DFT results

Calculations on Ag2BaSiTe4 in I-42m with r2SCAN+rVV10 yield a density of 5.88 g cm⁻³, a formation energy with respect to competing phases of 16 meV/atom and an E_coh of 3.54 eV per atom. With GGA-PBEsol, we obtain for Sc4Ir3Sn in P4/mmm a density of 10.39 g cm⁻³, a formation energy with respect to competing phases of 89 meV/atom and a density of states at the Fermi energy of 0.44 per eV per atom. Calculations on N2H7CuAl2F8 in P1 with r²SCAN yield a density of 2.77 g cm⁻³, a formation energy with respect to competing phases of 65 meV/atom and an E_coh of 4.24 eV per atom. With GGA-PBEsol, we obtain for SnCdF4 in Pnna a density of 5.62 g cm⁻³ and a formation energy with respect to competing phases of 29 meV/atom. With r²SCAN, we obtain for IrMg2 in I4/mmm a density of 8.07 g cm⁻³, a formation energy with respect to competing phases of 16 meV/atom, an E_coh of 3.87 eV per atom and a density of states at the Fermi energy of 0.29 per eV per atom. Calculations on CrOCl in Pmmn with r²SCAN yield a density of 3.47 g cm⁻³, a formation energy with respect to competing phases of 19 meV/atom and an E_coh of 4.56 eV per atom. In the lab, CrOCl (Pmmn) shows a density of 3.5 g/cm³. Calculations on ordered Hg0.75Zn0.25S in Cmcm with r²SCAN yield a density of 6.50 g cm⁻³, a formation energy with respect to competing phases of 66 meV/atom and an E_coh of 2.19 eV per atom. With r²SCAN, we obtain for AgBaNaSiO4 in P-421m a density of 5.20 g cm⁻³, a formation energy with respect to competing phases of 66 meV/atom and an E_coh of 5.09 eV per atom. Calculations on Bi23Cu8CmO48 in C2 with r2SCAN+U yield a density of 8.76 g cm⁻³ and a formation energy with respect to competing phases of 76 meV/atom. With r2SCAN+rVV10, we obtain for Sn2MgCa2Li2Te6 in R3m a density of 4.96 g cm⁻³, a formation energy with respect to competing phases of 28 meV/atom and an E_coh of 3.50 eV per atom. Calculations on Sn2Ru6Mn3Sb in P-3m1 with r²SCAN yield a density of 10.46 g cm⁻³, a formation energy with respect to competing phases of -11 meV/atom, an E_coh of 4.95 eV per atom and a density of states at the Fermi energy of 0.46 per eV per atom. Calculations on Ba7Ca8NiO32 in P1 with PBE0 yield a density of 4.32 g cm⁻³ and a formation energy with respect to competing phases of 96 meV/atom. With r²SCAN, we obtain for Ir3CoTc4 in Amm2 a density of 15.58 g cm⁻³, an E_coh of 6.61 eV per atom and a density of states at the Fermi energy of 0.621 per eV per atom. With r²SCAN, we obtain for Fe3MnTi2Ge2 in P-4m2 a density of 8.05 g cm⁻³, a formation energy with respect to competing phases of 171 meV/atom, an E_coh of 4.53 eV per atom and a density of states at the Fermi energy of 0.50 per eV per atom. Calculations on pure-silica chabazite (SiO2) with r2SCAN+rVV10 yield a density of 1.52 g cm⁻³, a formation energy with respect to competing phases of 50 meV/atom and an E_coh of 6.51 eV per atom. In the lab, SiO2 (moganite, C2/c) shows a density of 2.55 g/cm³. In the lab, SiO2 (α-tridymite) shows a cohesive energy of 6.3675 eV per atom (0 K). Calculations on Pd3AuB in Pm-3m with r²SCAN yield a density of 12.15 g cm⁻³, an E_coh of 4.53 eV per atom and a density of states at the Fermi energy of 0.091 per eV per atom.